formula & case & method & remark & shortest distance from the molecule's Ru to an inhibitor's H [Å] & Δz of the precursor's Ru from the undisturbed layer's top heavy atom, positive above it [Å] & net Bader charge on the adsorbed molecule [e] \\
\hline
TiN (100), bare & (2,4-dimethylpentadienyl)(ethylcyclopentadienyl)ruthenium adsorbed on a full inhibitor layer of trimethoxy(propyl)silane (bound by Si(nPr)(OMe)3 → SiC5H13O2* + CH3O*; 1.7 per nm²), 1.78 nm² cell & r2SCAN+rVV10 & its electronic state is in doubt & 3.11 & 2.4 & 0.02 \\